trigonal YSc₂S₃ (space group P3̄m1) | PBEsol | density of states within about 0.2 eV of the Fermi level: 0.465 states/eV per atom | shear modulus (Hill average): 55.57 GPa | Young's modulus (Hill average): 142.2 GPa | elastic constant C11: 177.6 GPa | elastic constant C12: 56.71 GPa | elastic constant C13: 87.16 GPa